Simulation summary

Crystal & System & Functional & Remark & Result \\
\hline
baddeleyite (ZrO2) & arsenic dopant on a zirconium site (AsZr), -1 charge state, 1 × 10²⁰ defects per cm³, excluding scattering by free carriers, isotropic average & r2SCAN + T-matrix and Boltzmann transport & this method missed its lab check on dopants that give free carriers; the defect's scattering is probably a little low; the host's anharmonic force constants fit less well than usual & lattice thermal conductivity reduction at room temperature 9.6 %; increase in inverse thermal conductivity at room temperature 9.8 m K/kW \\
nitrided GeO2 on Ge(001) & O atom (bonded to 2 Ge at 1.74 to 1.75 Å with an angle of 132°; 5.0 Å into the amorphous GeO2 from the interface) in a stack & r2SCAN ΔSCF on HSE06 geometries & atoms' shifts narrowly missed their lab check; one small model of the interface & O 1s binding energy shift relative to the average inside the amorphous GeO2 0.02 eV \\
the gas-phase dissociative electron attachment e⁻ + iPr-fmd → (CH3)2CHNCNCH(CH3)2 + H⁻ & parent molecule: the neutral radical of the N,N'-diisopropylformamidinato ligand & B2GP-PLYP-D3(BJ)//ωB97X-D3(BJ) & not checked against measurements & thermochemical reaction threshold ΔE(0 K) 0.71 eV \\
rocksalt MgO & gallium dopant on a magnesium site (GaMg), most favourable atomic arrangement for each defect charge & DFT (r2SCAN) & not checked against measurements & Ω_rel for q = +1 with EF at the valence-band maximum -0.4 Å3; relaxation volume ΔV_rel of the +1 charge state, Fermi energy at the conduction band edge 9.4 Å3; linear strain dependence of the formation energy under in-plane biaxial tension on (001), defect charge +1, Fermi level pinned at the valence band edge 6 meV/%; strain sensitivity of the charged-state formation energy at the VBM, q = +1, uniaxial tensile stress along [110], signed per unit tensile strain 3 meV/% \\
clean (010)-oriented NiSi surface (Pnma convention, b shorter than a and c) & Si atom (bonded to 4 H, and to 2 Ni of the surface) of intact adsorbed SiH4, at a coverage of 0.89/nm² & RPBE ΔSCF on r2SCAN+rVV10 geometries & its lab check passed, but had no case like this; the thin slab distorts; the surface is metastable, as it has a lower form; at best metastable, as a reacted form is lower & binding energy Eb of the silicon 2p3/2 level with respect to the Fermi energy after calibration to one experimental line 100.19 eV; EB(Si 2p3/2) − EB(substrate Si 2p3/2) 0.52 eV \\
cleavage of the Co(CO)4–H bond in gas-phase CoH(CO)4 & - & PBE0-D3(BJ)//ωB97X-D3(BJ) & not checked against measurements; the double hybrid and the other functionals disagree & BDE(0 K) 2.43 eV \\
adsorbed SiOC(CH3)(CHC(CH3)(O)) on PtSi(011) (Si termination, lattice parameters b < a < c) & - & rev-vdW-DF2 & - & d_min(O–Si), adsorbate O to surface Si 1.67 angstrom; d_min(C–Si), adsorbate C to surface Si 2.00 angstrom; d_min(Si–Pt), adsorbate Si to surface Pt 2.40 angstrom; shortest bond from adsorbate Si to surface Si 2.57 angstrom; longest C-C bond length in the adsorbate 1.53 angstrom; longest intra-adsorbate C-O bond length 1.47 angstrom \\
bond cleavage in gaseous BiF2⁻ yielding BiF⁻ and a neutral F atom & - & ωB97M-V//ωB97X-D3(BJ) & not checked against measurements; a ground state's spin is unsure & fragmentation energy at 0 K 4.10 eV \\
gadolinium- and cerium-doped Pca2_1 ZrO2 with the two dopants on 6.25% and 3.12% of the cation sites respectively and 1.56% of the O sites vacant for charge compensation & cell and ions relaxed to zero stress, single Zr29Gd2CeO63 SQS cell, single-domain state, 1 along the long axis, 3 along P measured from the fluorite phase & hybrid DFT (HSE06) & not checked against measurements & piezoelectric modulus d33 -1.4 pm/V; piezoelectric modulus d31 -3.2 pm/V; piezoelectric modulus d32 -2.7 pm/V; piezoelectric modulus d15 -3.0 pm/V; piezoelectric modulus d24 8.4 pm/V; effective d33,f of a film clamped by its substrate, along c -3.17 pm/V \\
gaseous Ir(C2H4)⁻ & singlet, anion of: (ethylene)iridium & r2SCAN-D4//ωB97X-D3(BJ) & a ground state's spin is unsure & electronic energy difference (triplet minus singlet) 0.24 eV \\
low quartz (SiO2) & niobium dopant on a silicon site (NbSi), charge 0, spin 1/2, about C2 symmetry, nucleus: Si with 4 O at 1.60 to 1.62 Å, 3.22 Å from the atom with the most spin, mean of 2 alike & r2SCAN on HSE06 geometries & - & site spin magnetisation (Voronoi-cell integration) 0.002 electrons \\
α-Al2O3 & silicon dopant on an aluminum site (SiAl), charge state +1, free-carrier scattering neglected, directionally averaged & HSE06 (partly with r2SCAN force constants) + T-matrix and Boltzmann transport & the same calculation in r2SCAN missed its lab check on dopants that give free carriers; the defect's scattering is probably a little low & defect concentration giving ΔκL/κL,0 = −10% at room temperature 3.4e+20 cm^-3 \\